Task: estimate the vdW-DF result for BaCu2BP (I4mm).
Answer: ΔHf -0.17 eV per atom

Q: What does hybrid DFT (HSE06) give for ordered BeS0.2Se0.8 (R3m) (remark: doubtful: it includes the strain energy of another functional's geometry)?
A: The ΔHf is -0.98 eV per atom.

Q: What does r²SCAN+SOC give for Nb3MoCN2 (Imm2)?
A: The ΔHf is -0.82 eV per atom.

Q: What does DFT (r2SCAN) give for In4NP2As (R3m)?
A: The ΔHf is -0.15 eV per atom.

Task: estimate the hybrid DFT (HSE06) result for TiMo6Ga (Amm2) (remark: doubtful: it includes the strain energy of another functional's geometry).
Answer: ΔHf -0.05 eV per atom

Measurements on SnSe (Pnma) find a formation enthalpy of -88.6 kJ/mol.
Task: estimate the r²SCAN+rVV10 result for orthorhombic tin monoselenide (Pnma).
Answer: ΔHf -0.48 eV per atom

Q: What does DFT (r2SCAN) give for ZrTa2 (Fd-3m)?
A: The ΔHf is 0.09 eV per atom.

Task: estimate the optB88-vdW result for In2SnSi3O11 (P1) (remark: doubtful: it includes the strain energy of another functional's geometry).
Answer: ΔHf -2.26 eV per atom

Task: estimate the DFT (LDA) result for TaIn2F8 (C2/m) (remark: doubtful: it includes the strain energy of another functional's geometry).
Answer: ΔHf -2.79 eV per atom

Q: What does rSCAN give for SrCaAuP (F-43m)?
A: The ΔHf is -1.01 eV per atom.

Task: estimate the DFT-PBEsol result for LiK2AgO2 (I4/mmm).
Answer: ΔHf -1.08 eV per atom

Q: What does DFT (r2SCAN) give for ordered TiS0.5Se1.25Te0.25 (P3m1) (remark: doubtful: it includes the strain energy of another functional's geometry)?
A: The ΔHf is -1.28 eV per atom.

Q: What does hybrid DFT (HSE06) give for Y2AgGa (P4/mmm) (remark: doubtful: it includes the strain energy of another functional's geometry)?
A: The ΔHf is -0.53 eV per atom.

Task: estimate the DFT (r2SCAN) result for Ga3BP3Sb (Amm2).
Answer: ΔHf -0.28 eV per atom

Task: estimate the DFT (LDA) result for Mg2RuGa3 (R-3m) (remark: doubtful: it includes the strain energy of another functional's geometry).
Answer: ΔHf -0.31 eV per atom

Q: What does AM05 give for Ti4Pt3NiGe4 (R3m) (remark: doubtful: it includes the strain energy of another functional's geometry)?
A: The ΔHf is -0.82 eV per atom.

Q: What does rSCAN give for Hf2PtS4Se2 (P3m1) (remark: doubtful: it includes the strain energy of another functional's geometry)?
A: The ΔHf is -1.32 eV per atom.

Task: estimate the hybrid DFT (HSE06) result for Ag2CaSiTe4 (I-42m).
Answer: ΔHf -0.54 eV per atom

Task: estimate the DFT (r2SCAN) result for Cd2Sn2BiAs3 (C2).
Answer: ΔHf -0.12 eV per atom

Q: What does RPA@r²SCAN give for V2MoMn (F-43m)?
A: The ΔHf is -0.12 eV per atom.

Task: estimate the BLYP result for Ba2BiSbO6 (C2/m) (remark: doubtful: it includes the strain energy of another functional's geometry).
Answer: ΔHf -1.95 eV per atom

Q: What does MS1 give for IrCoAl2 (Fm-3m)?
A: The ΔHf is -0.87 eV per atom.

Q: What does PET-OMat-S (machine-learned potential) give for Mo2VRh (P4/mmm)?
A: The ΔHf is 0.00 eV per atom.

Q: What does hybrid DFT (HSE06) give for MgCuIn (F-43m) (remark: doubtful: it includes the strain energy of another functional's geometry)?
A: The ΔHf is -0.08 eV per atom.